First-principles data

* Ag-Cu-Zn compound AgCu3Zn4 [P4/mmm, tetragonal]: r²SCAN+SOC density of states N(E) averaged over approximately E_F ± 0.4 eV 0.242 states/eV per atom
* Hf-Pd-Ga compound HfPdGa [P-62c, hexagonal]: r²SCAN+rVV10 density of states N(E) averaged over approximately E_F ± 0.4 eV 0.366 states/eV per atom
* manganese iron cobalt boride (MnFe6CoB4) [Cmm2, orthorhombic], neutral cobalt-on-iron antisite defect (next to 4 B, 1 Co, 7 Fe and 3 Mn), 36-atom cell: DFT-PBEsol density of states N(E) averaged over approximately E_F ± 0.4 eV 0.927 states/eV per atom, spin polarisation near the Fermi level 1.25 %, total spin magnetic moment of the cell 33.65 μB, maximum atom-resolved spin moment 1.847 μB
* La-In-Al compound LaInAl [P31m, trigonal]: DFT-r2SCAN density of states N(E) averaged over approximately E_F ± 0.4 eV 0.556 states/eV per atom
* Mn-Fe-Pt-Ni compound MnFe2Pt2Ni5 [P4/mmm, tetragonal], gold replacing nickel (next to 4 Fe, 4 Ni and 4 Pt), 20% Au: AM05 density of states N(E) averaged over approximately E_F ± 0.4 eV 1.206 states/eV per atom, spin polarisation near the Fermi level -27.75 %, total spin magnetic moment of the cell 11.45 μB, maximum atom-resolved spin moment 3.215 μB
* TiS [P63/mmc], Sb substituting for Ti, 1 in 18: DFT-PBEsol density of states N(E) averaged over approximately E_F ± 0.4 eV 0.603 states/eV per atom
* Pd-Au-Cu compound Pd5Au2Cu [I4/mmm, tetragonal], neutral palladium-on-gold antisite defect, 32-atom cell: HISS density of states N(E) averaged over approximately E_F ± 0.4 eV 0.544 states/eV per atom
* Hf3Nb4C2N5 [P1, triclinic]: DFT-PBEsol density of states N(E) averaged over approximately E_F ± 0.4 eV 0.335 states/eV per atom
* Mn-Fe-Pd-Ni compound Mn3Fe2Pd2Ni3 [P4mm, tetragonal]: DFT-PBEsol density of states N(E) averaged over approximately E_F ± 0.4 eV 0.878 states/eV per atom, spin polarisation near the Fermi level -29.29 %, G_H 75.96 GPa, E_Hill 200.3 GPa, stiffness matrix element C11 297.4 GPa, stiffness matrix element C12 76.25 GPa
* Ba2GeBi5 [I4mm, tetragonal], neutral bismuth vacancy (5-fold site), 32-atom cell: optB88-vdW density of states N(E) averaged over approximately E_F ± 0.4 eV 0.500 states/eV per atom
* technetium palladium platinum oxide (Tc2PdPtO8) [P-1, triclinic]: vdW-DF3-opt1 density of states N(E) averaged over approximately E_F ± 0.4 eV 0.584 states/eV per atom
* Nb-Pt-Ag compound Nb6PtAg [Pm-3, cubic], lithium replacing silver, 1 in 4: r²SCAN+rVV10 density of states N(E) averaged over approximately E_F ± 0.4 eV 0.970 states/eV per atom
* Hf-Zr-Au compound HfZrAu2 [P4mm, tetragonal]: DFT-HSE06 density of states N(E) averaged over approximately E_F ± 0.4 eV 0.411 states/eV per atom, G_H 68.69 GPa, E_Hill 177.8 GPa, stiffness matrix element C11 201.2 GPa, stiffness matrix element C12 119.5 GPa, stiffness matrix element C13 111.2 GPa
* lanthanum gallium germanide (La3Ga3Ge) [Imm2, orthorhombic], neutral germanium vacancy, 35-atom cell: DFT-PBEsol density of states N(E) averaged over approximately E_F ± 0.4 eV 0.852 states/eV per atom
* In5GaP2Sb4 [Cm, monoclinic], neutral copper interstitial, 24-atom cell: DFT-PBEsol (remark: doubtful: it relaxed to a cell whose proportions differ from the given one's by over 8%) density of states N(E) averaged over approximately E_F ± 0.4 eV 0.166 states/eV per atom
* Ca3Cu2O4Br2 [I4/mmm, tetragonal], chlorine replacing bromine, 25% Cl: DFT (LDA) density of states N(E) averaged over approximately E_F ± 0.4 eV 0.149 states/eV per atom